{"formula": "Hf3RuCN3", "sg": "Pm-3m, No. 221", "xc": "WC", "D(E) averaged from about 0.2 eV below to about 0.2 eV above E_F [states/eV per atom]": 0.407}
{"formula": "Ti2PdNiZn2In2", "sg": "P-4m2", "case": "on the lattice of Zr2PdNiZn2In2", "xc": "BEEF-vdW", "D(E) averaged from about 0.2 eV below to about 0.2 eV above E_F [states/eV per atom]": 0.624}
{"formula": "Cu5Al", "sg": "F-43m", "case": "on the lattice of Cu5Sn", "xc": "GGA-PBEsol", "D(E) averaged from about 0.2 eV below to about 0.2 eV above E_F [states/eV per atom]": 0.436, "directionally averaged bare plasma frequency [eV]": 7.307, "direction-averaged ρλ [10⁻¹⁶ Ω m²]": 8.165}
{"formula": "NbP (niobium phosphide)", "sg": "R3m, No. 160", "case": "lattice parameters set to ZrP values", "xc": "AM05", "D(E) averaged from about 0.2 eV below to about 0.2 eV above E_F [states/eV per atom]": 0.936, "mean magnitude of the group velocity on the Fermi surface [10⁵ m/s]": 3.559}
{"formula": "WRh", "sg": "P4/mmm", "xc": "GGA-PBEsol", "D(E) averaged from about 0.2 eV below to about 0.2 eV above E_F [states/eV per atom]": 0.483, "mean magnitude of the group velocity on the Fermi surface [10⁵ m/s]": 7.339, "arithmetic mean of the Voigt and Reuss shear moduli [GPa]": 170.4, "Hill-averaged Young's modulus [GPa]": 435.0, "stiffness matrix element C11 [GPa]": 651.3, "stiffness matrix element C12 [GPa]": 107.0}
{"formula": "Sc2RuIr", "sg": "Fm-3m, No. 225", "case": "lattice parameters set to Sc2RuCo values", "xc": "TPSS", "D(E) averaged from about 0.2 eV below to about 0.2 eV above E_F [states/eV per atom]": 0.410, "mean magnitude of the group velocity on the Fermi surface [10⁵ m/s]": 7.985}
{"formula": "RbAgAlF6", "sg": "C2, No. 5", "xc": "r2SCAN meta-GGA", "remark": "doubtful: the average over energy may be far from the value at the Fermi level itself, and can even change the other way", "D(E) averaged from about 0.2 eV below to about 0.2 eV above E_F [states/eV per atom]": 0.625}
{"formula": "B19 WIr", "xc": "SCAN+rVV10", "D(E) averaged from about 0.2 eV below to about 0.2 eV above E_F [states/eV per atom]": 0.571, "mean magnitude of the group velocity on the Fermi surface [10⁵ m/s]": 5.660}